When BeZn5S4Te2 (P3m1, trigonal) is calculated with r2SCAN meta-GGA (remark: without LO-TO splitting), the highest optical phonon frequency at Γ is 496 cm-1.

When Cs2Na3LiAsP (Pm, monoclinic) is calculated with WC, the calculated bandgap energy is 0.31 eV.

We ran MACE-MPA-0 (machine-learned potential) on Ti5CN4 (P-6m2, hexagonal) and found that its compression modulus is 282 GPa.

When In3BP3As (R3m, rhombohedral) is calculated with r2SCAN meta-GGA, the lowest zone-center optical phonon frequency (negative if imaginary) is 39.50 cm-1.

When unstrained AlN (P63mc) is measured, the electronic permittivity is 4.6. When unstrained AlN (wurtzite, P63mc) is measured, the refractive index is 2.2 (300 K). When AlN (aluminum nitride) (Fm-3m, cubic) (biaxial ε∥ = -1.2%, (001) plane) is calculated with DFT (PBEsol), the lowest zone-center optical phonon frequency (negative if imaginary) is 418.1 cm-1, the mean clamped-ion dielectric constant is 5.123, the direction-averaged n(0) is 2.263 and the birefringence n∥ − n⊥ relative to the optic axis is 0.024.

We ran WC on Ta2GaGe (R3m, rhombohedral) and found that its electronic density of states near the Fermi level (within about 0.2 eV) is 0.598 states/eV per atom and its average band velocity magnitude at EF is 5.072 10⁵ m/s.

We ran r2SCAN+D4 on ordered Mg0.2Zn0.8Se (I-4m2, tetragonal) (remark: without LO-TO splitting) and found that its highest optical phonon frequency at Γ is 343 cm-1.

We ran DFT (PBEsol) on ScCuOS (R-3m, rhombohedral) and found that its compression modulus is 137 GPa.

When Sc3Pd2Zn (P4/mmm, tetragonal) is calculated with HSE06 hybrid DFT, the lowest zone-center optical phonon frequency (negative if imaginary) is 86.10 cm-1.

When Cs2Na2HgSb2 (R-3m) is calculated with DFT-LDA, the C11 is 24.56 GPa, the C12 is 10.76 GPa, the C13 is 13.17 GPa, the C33 is 43.94 GPa and the C44 is -3.49 GPa.

When Ta3S2 (I4/mmm) is calculated with rVV10, the C33 is 61.47 GPa, the C44 is 24.52 GPa and the ν_VRH is 0.224.

When In4NAs2P (P3m1) is calculated with r2SCAN meta-GGA, the formation energy per atom is -0.14 eV atom⁻¹.